First-principles data

Task: estimate the PBEsol result for a neutral Ru-on-V antisite (site 2 of 2) in V2Ru5Ir in Amm2 (32-atom cell).
Answer: DOS within ~0.4 eV of E_F 1.064 states/eV per atom

Task: estimate the PBEsol result for HfTa₄Si₃ (hafnium tantalum silicide) in I4/mcm.
Answer: DOS within ~0.4 eV of E_F 0.580 states/eV per atom, isotropic shear modulus μ (Hill approximation) 103.0 GPa, Young's modulus E in the Hill approximation 264.6 GPa, c11 398.6 GPa, c12 140.0 GPa and c13 114.9 GPa

Task: estimate the HSE06 result for Y₂RuFe₃ intermetallic in P6₃/mmc.
Answer: DOS within ~0.4 eV of E_F 0.502 states/eV per atom, spin polarization around the Fermi energy -38.25 % and largest local magnetic moment (spin contribution) 2.965 μ_B

Task: estimate the PBEsol result for Hf substituting for Ti in TiTaCo3Cu in R3m (1 in 4).
Answer: DOS within ~0.4 eV of E_F 1.311 states/eV per atom

Q: What does r2SCAN give for a neutral V_Ni center in TiPdNiAl intermetallic in F4̄3m (periodic cell with 32 atoms)?
A: The DOS within ~0.4 eV of E_F is 0.732 states/eV per atom.

Q: What does vdW-DF2 give for InAl2N2As in Cm?
A: The DOS within ~0.4 eV of E_F is 0.059 states/eV per atom.

Task: estimate the OFR2 result for Hf₂TiCu₃Ga₃ intermetallic in Amm2.
Answer: DOS within ~0.4 eV of E_F 0.425 states/eV per atom

Q: What does r2SCAN give for a Bi_In center in antiperovskite Co₃InN (1 in every 7 substituted)?
A: The DOS within ~0.4 eV of E_F is 0.474 states/eV per atom, the spin polarization around the Fermi energy is -54.65 %, the cell spin magnetic moment is 23.32 μ_B and the largest local magnetic moment (spin contribution) is 1.135 μ_B.

Q: What does r2SCAN give for Sc₃RuPt₂ intermetallic in P4/mmm?
A: The DOS within ~0.4 eV of E_F is 0.396 states/eV per atom.

Task: estimate the HISS result for Sr₂Mg₄SnGe₃ (strontium magnesium tin germanide) in C222 (remark: doubtful).
Answer: DOS within ~0.4 eV of E_F 0.137 states/eV per atom

Q: What does r2SCAN+D3(BJ)-ATM give for a neutral Hᵢ center in Ba₃RuCu₂O₉ (barium ruthenium copper oxide) in P3̄m1 (periodic cell with 30 atoms) (remark: doubtful)?
A: The DOS within ~0.4 eV of E_F is 0.343 states/eV per atom, the spin polarization around the Fermi energy is 59.43 %, the cell spin magnetic moment is 4.639 μ_B and the largest local magnetic moment (spin contribution) is 1.188 μ_B.

Task: estimate the HSE12 result for an Al_Co center in L12 TaCo₃ in Pm3̄m (1 in every 24 substituted).
Answer: DOS within ~0.4 eV of E_F 0.261 states/eV per atom

Task: estimate the vdW-DF2 result for a Bi_Pt center in fcc Pt (1 in every 27 substituted).
Answer: DOS within ~0.4 eV of E_F 1.610 states/eV per atom

Q: What does r2SCAN+SOC give for a P_S center in Pd₃S (palladium sulfide) in Cmcm (25% P substitution)?
A: The DOS within ~0.4 eV of E_F is 0.537 states/eV per atom.

Q: What does BEEF-vdW give for a neutral Ir vacancy in Ca2Ir3Si in R-3m (24-atom cell)?
A: The DOS within ~0.4 eV of E_F is 0.573 states/eV per atom.

Task: estimate the HSE06 result for an As_Sb center in Sc₄CuC₂Sb in P6̄m2 (1 in every 4 substituted).
Answer: DOS within ~0.4 eV of E_F 0.429 states/eV per atom

Task: estimate the r2SCAN result for Mo substituting for Fe in Fe2CoPtNi8 in P2/m (1 in 4).
Answer: DOS within ~0.4 eV of E_F 0.890 states/eV per atom, spin polarization around the Fermi energy -45.87 %, cell spin magnetic moment 21.96 μ_B and largest local magnetic moment (spin contribution) 3.143 μ_B

Task: estimate the LDA result for Pt₂Te₃ (platinum telluride) in R3̄m.
Answer: DOS within ~0.4 eV of E_F 0.336 states/eV per atom

Q: What does HISS give for a neutral V_Ni center (site 1 of 3) in La₂IrNi₄Sb₃ (lanthanum iridium nickel antimonide) in P4̄m2 (periodic cell with 30 atoms)?
A: The DOS within ~0.4 eV of E_F is 0.575 states/eV per atom.

Q: What does PBEsol give for a neutral Ga-on-Ta antisite in TaMnGa2 in P4/mmm (32-atom cell)?
A: The DOS within ~0.4 eV of E_F is 0.510 states/eV per atom, the spin polarization around the Fermi energy is -9.77 % and the largest local magnetic moment (spin contribution) is 2.789 μ_B.

Task: estimate the PBEsol result for a Sb_Hf center in Hf₂S (hafnium sulfide) in P6₃/mmc (1 in every 16 substituted).
Answer: DOS within ~0.4 eV of E_F 0.508 states/eV per atom

Task: estimate the HSE06 result for a Bi_Ta center (next to 2 Mo, 2 Ta and 4 W) in Ta₃W₃Mo₂ intermetallic in Amm2 (1 in every 12 substituted).
Answer: DOS within ~0.4 eV of E_F 0.470 states/eV per atom

Q: What does HSE06 give for Sc₂CoAs (scandium cobalt arsenide) in Amm2?
A: The DOS within ~0.4 eV of E_F is 0.190 states/eV per atom.

Q: What does HSEsol give for a neutral Al_Cu center in Ru₂CuAl₃ intermetallic in P4/mmm (periodic cell with 24 atoms)?
A: The DOS within ~0.4 eV of E_F is 0.220 states/eV per atom.